r2SCAN gives a C–Ga defect pair (C_{i}–Ga_{Si}) in 4H-SiC (4H polytype, -1 charge state, Si site with 4 C neighbors at 1.88–1.89 Å and C site with 4 Si neighbors at 1.88–1.90 Å) (remark: such values missed their lab check; the frozen core may make Si's shifts 10 to 20% too large) an initial-state Si 2p binding-energy shift from the perfect crystal (one atom 2.4 Å from the defect's centre) of -0.59 eV, an initial-state Si 2p binding-energy shift from the perfect crystal (one atom 2.5 Å from the defect's centre) of -0.77 eV, an initial-state Si 2p binding-energy shift from the perfect crystal (one atom 2.9 Å from the defect's centre) of -0.76 eV, an initial-state Si 2p binding-energy shift from the perfect crystal (one atom 3.6 Å from the defect's centre) of -0.32 eV, an initial-state Si 2p binding-energy shift from the perfect crystal (one atom 3.7 Å from the defect's centre) of -0.48 eV and an initial-state Si 2p binding-energy shift from the perfect crystal (one atom 3.9 Å from the defect's centre, the lower in value of 2 sorts there) of -0.45 eV.